First-principles data

r2SCAN run on Y2RuO6 in P21/c finished: average atomic basin volume of yttrium from Bader analysis = 12.3 Å³, average atomic basin volume of ruthenium from Bader analysis = 9.0 Å³, average atomic basin volume of oxygen from Bader analysis = 13.6 Å³
r2SCAN + SOC run on CrPd6Au in P4/mmm finished: magnetic anisotropy energy density = -0.93 MJ/m³, anisotropy energy E_ani = -0.71 meV per magnetic atom
r2SCAN run on face-centered cubic Tl finished: interband contribution to ε2 at 0.5 eV = 19, interband contribution to ε2 at 0.75 eV = 19, interband contribution to ε2 at 1 eV = 18, interband contribution to ε2 at 1.25 eV = 16, interband contribution to ε2 at 1.5 eV = 14, interband contribution to ε2 at 2 eV = 12
r2SCAN shifted to the HSE06 gap run on BaZn2Hf2O7 in I4/mmm finished: real part of the refractive index at 589 nm with the electric field perpendicular to c = 2.06, n (E ∥ c, λ = 589 nm) = 2.03
r2SCAN+rVV10 run on Li3BaSr2BiSb2 in Amm2 finished: formation enthalpy = -1.1 eV atom⁻¹
r2SCAN run on LaCuZn in P-62m finished: abs. cross section per particle volume (small sphere in water, 400–700 nm) = 21 μm²/μm³, abs. cross section per particle volume (small sphere in water, 700–1350 nm) = 5.1 μm²/μm³
r2SCAN run on PbCu2TeO6 in P1 finished: hole effective mass at 17° from the a* axis = 1.8 m0, mh* (17° from b*) = 4.2 m0, hole band mass in a direction inclined at 17° to [001] = 16 m0
r2SCAN shifted to the HSE06 gap run on In2PuO6 in P42/mnm finished: real part of the refractive index at 589 nm with the electric field perpendicular to c = 2.26, n (E ∥ c, λ = 589 nm) = 2.48